Computed values

Formula; Case; Method; Theoretical energy gap (at the transition state) [eV]
wurtzite AlN with Li on 4.17% of the cation sites and Ta on 4.17% of the cation sites; stress-free, one quasi-random Al44Li2Ta2N48 cell, lowest unconstrained path found for polarization reversal in 48 formula units; HSE06 on r2SCAN+rVV10 geometries; 3.55